{"compound": "perovskite SrHfO3 with 1 Mg for Hf and 2 Nb for Hf in 8 formula units", "system": "lowest arrangement found, stress-free, space group P-1", "method": "r2SCAN+rVV10", "remark": "not checked against measurements", "fraction of O character at the top of the valence band": 0.94, "fractional contribution of niobium to the conduction band edge": 0.62, "fractional contribution of hafnium to the conduction band edge": 0.20, "fractional contribution of oxygen to the conduction band edge": 0.14}
{"compound": "perovskite BaTiO3 with 1 Ba replaced by Mg in a supercell of 8 formula units", "system": "fully relaxed, space group P4mm", "method": "r2SCAN+rVV10", "remark": "not checked against measurements", "fraction of O character at the top of the valence band": 0.99, "fractional contribution of titanium to the conduction band edge": 0.97}
{"compound": "La-substituted SrHfO3 perovskite (2 La replacing Sr, 1 Sr vacancy, 8-f.u. cell)", "system": "configuration: lowest-energy found, stress: none, space group: Pm", "method": "r2SCAN+rVV10", "remark": "not checked against measurements", "fraction of O character at the top of the valence band": 0.95, "fractional contribution of hafnium to the conduction band edge": 0.71, "fractional contribution of lanthanum to the conduction band edge": 0.17, "fractional contribution of oxygen to the conduction band edge": 0.06, "fractional contribution of strontium to the conduction band edge": 0.06}
{"compound": "a (001) superlattice of rock-salt SrO and BaO", "system": "2 and 2 cation planes in turn, stress-free, space group P4/nmm", "method": "r2SCAN+rVV10", "remark": "not checked against measurements", "fraction of O character at the top of the valence band": 0.85, "fraction of Ba character at the top of the valence band": 0.14, "fractional contribution of barium to the conduction band edge": 0.66, "fractional contribution of strontium to the conduction band edge": 0.31}
{"compound": "rutile cell of 12 TiO2 formula units with 2 Ti replaced with Ga and 1 O atom removed", "system": "stress-free Pmm2 phase, lowest-energy configuration sampled", "method": "r2SCAN+rVV10", "remark": "not checked against measurements", "fraction of O character at the top of the valence band": 0.98, "fractional contribution of titanium to the conduction band edge": 0.86, "fractional contribution of gallium to the conduction band edge": 0.08, "fractional contribution of oxygen to the conduction band edge": 0.06}
{"compound": "rutile cell of 8 TiO2 formula units with 2 Ti replaced with Sc and 1 O atom removed", "system": "film orientation: (001), biaxial strain: 0%, configuration: lowest-energy found, space group: Imm2", "method": "r2SCAN+rVV10", "remark": "not checked against measurements", "fraction of O character at the top of the valence band": 0.99, "fractional contribution of titanium to the conduction band edge": 0.90, "fractional contribution of oxygen to the conduction band edge": 0.08}
{"compound": "perovskite BaTiO3 with 4 Ca for Ba in 8 formula units", "system": "one quasi-random cell, stress-free, space group Pmm2", "method": "r2SCAN+rVV10", "remark": "not checked against measurements", "fraction of O character at the top of the valence band": 0.99, "fractional contribution of titanium to the conduction band edge": 0.95}
{"compound": "Y-substituted rutile TiO2 (8-f.u. supercell, 4 Y_Ti, 2 oxygen vacancies)", "system": "lowest-energy config. found, stress σ = 0, s.g. P1", "method": "PBEsol", "remark": "not checked against measurements; the rutile cell is probably only metastable", "fraction of O character at the top of the valence band": 0.90, "fraction of Y character at the top of the valence band": 0.07, "fractional contribution of titanium to the conduction band edge": 0.86, "fractional contribution of oxygen to the conduction band edge": 0.10, "fractional contribution of yttrium to the conduction band edge": 0.05}
{"compound": "perovskite SrTiO3 with 4 Ti replaced by Sn in a supercell of 8 formula units", "system": "one quasi-random cell, stress-free, space group Cc", "method": "r2SCAN+rVV10", "remark": "not checked against measurements", "fraction of O character at the top of the valence band": 0.97, "fractional contribution of titanium to the conduction band edge": 0.88, "fractional contribution of oxygen to the conduction band edge": 0.09}
{"compound": "La/Li-substituted SrTiO3 in the perovskite structure (1 Sr-site La and 1 Sr-site Li per 4 f.u.)", "system": "space group Cm, lowest-energy configuration sampled, fully relaxed at zero pressure", "method": "r2SCAN+rVV10", "remark": "not checked against measurements", "fraction of O character at the top of the valence band": 0.96, "fractional contribution of titanium to the conduction band edge": 0.94}
{"compound": "layered Ruddlesden-Popper perovskite Ca2HfO4", "system": "+2% biaxially strained (001) film, orthorhombic Pbca", "method": "r2SCAN+rVV10", "remark": "not checked against measurements", "fraction of O character at the top of the valence band": 0.94, "fractional contribution of hafnium to the conduction band edge": 0.78, "fractional contribution of calcium to the conduction band edge": 0.17, "fractional contribution of oxygen to the conduction band edge": 0.05}
{"compound": "S-alloyed anatase TiO2 with 1 S on the O sublattice per 8 formula units", "system": "SG P1, stress = 0", "method": "r2SCAN+rVV10", "remark": "not checked against measurements; functionals give different space groups", "fraction of O character at the top of the valence band": 0.43, "fraction of S character at the top of the valence band": 0.38, "fraction of Ti character at the top of the valence band": 0.19, "fractional contribution of titanium to the conduction band edge": 0.97}